Task: estimate the ωB97M-V/SMD//B3LYP-D4 with no outer waters result for [Fe(C2H5O7P2)(H2O)4]- in aqueous media (octahedral, quintet, ligand bound by 2 phosphoryl O, protonated at alcohol O and phosphoryl O; ligand, in any protonation state: 1-hydroxyethane-1,1-diphosphonate).
Answer: lowest Wiberg bond order from Fe to the ligand's phosphoryl O 0.16, highest Wiberg bond order from Fe to the ligand's phosphoryl O 0.25, lowest Wiberg bond order from Fe to water 0.14 and highest Wiberg bond order from Fe to water 0.15